Formula	Symmetry	Method	Remark	Bulk over shear modulus	Longitudinal sound speed [km/s]	Transverse sound speed [km/s]	Mean sound speed [km/s]	Debye temperature [K]	Minimum lattice thermal conductivity [W/(m K)]
rhombohedral K2Zr3OF12	R-3m, no. 166	r²SCAN	-	1.67	5.31	3.06	3.40	424	1.1
trigonal Li3PrBi2	P-3m1, no. 164	r²SCAN	metallic, and in good metals electrons carry most of the heat	1.32	3.47	2.13	2.35	242	0.52
monoclinic WO(SO4)2	P21/c, no. 14	r²SCAN+rVV10	-	1.47	2.90	1.73	1.91	240	0.63
orthorhombic LiCaGe	Pnma, no. 62	r²SCAN	metallic, and in good metals electrons carry most of the heat	1.58	4.90	2.87	3.18	341	0.77
Sc2TiZn3	P4/mmm	r²SCAN	metallic, and in good metals electrons carry most of the heat	1.72	5.52	3.16	3.51	403	0.98
monoclinic K2PbRh2O6	C2/m, no. 12	r²SCAN	-	1.98	4.92	2.70	3.01	366	0.96
MnMo6Te6	C2/m	r²SCAN+rVV10	metallic, and in good metals electrons carry most of the heat	1.98	3.00	1.65	1.84	187	0.41
ScMgPt6	P4/mmm	r²SCAN	metallic, and in good metals electrons carry most of the heat	2.28	4.48	2.36	2.64	315	0.83
CaHf2P3	P-3m1	r²SCAN	metallic, and in good metals electrons carry most of the heat	1.44	5.45	3.28	3.62	399	0.91
monoclinic La3Ga4Si2	C2/m, no. 12	r²SCAN	metallic, and in good metals electrons carry most of the heat	1.28	5.22	3.23	3.56	373	0.81
TaNbMoRh	P4mm	r²SCAN	metallic, and in good metals electrons carry most of the heat	2.92	5.35	2.59	2.92	342	0.91
C20H20S2	P-1	r²SCAN+rVV10	-	2.90	3.50	1.70	1.91	270	0.87